First-principles data

| Formula | Symmetry | Method | Volume [A^3/atom] |
|---|---|---|---|
| Zn2STe | P-4m2, #115 | DFT (PBEsol) | 23.3 |
| AlCoCu2 | P4mm | DFT (PBEsol) | 11.5 |
| Sr3Ca | Pm-3m, #221 | DFT (PBEsol) | 48.9 |
| chalcopyrite CuTlTe2 | - | DFT (PBEsol) | 30.6 |